Simulation summary

crystal, system, functional, remark, initial-state ΔBE(O 1s) vs. the O mean in the defect-free film [eV], "O 1s BE shift (initial state only, same atom, defective minus pristine) [eV]"
amorphous InGaZnO4 (cooled at 270 K/ps), "O atom (bonded to 2 In and 1 Ga; 3.28 Å from the defect) at an O vacancy holding one H (charge -1; as H on metal; the missing O was bonded to 2 In and 1 Ga; nearest metals Zn at 1.7 Å, In at 2.0 Å, In at 2.5 Å, Zn at 3.0 Å and Ga at 3.5 Å)", DFT (r2SCAN), "not checked against measurements; a learned potential made the glass; it may ionize in a larger cell; metals trap two of the electrons, and in HSE06 such forms are almost never as stable as charge +1; without the cell's charged background, about 0.2 eV higher per unit of positive charge; with the core hole its sign may differ", 0.13, 0.06